{"formula": "zircon-type hafnium(IV) silicate", "case": "shear strain of +1.5% between the [110] and [001] directions", "xc": "LDA", "calculated band gap [eV]": 5.27, "experiment": "unstrained HfSiO4 (amorphous): band gap 6.0 eV"}
{"formula": "SnCuS2", "sg": "P4mm", "case": "at 2 GPa", "xc": "vdW-DF", "calculated band gap [eV]": 0.00}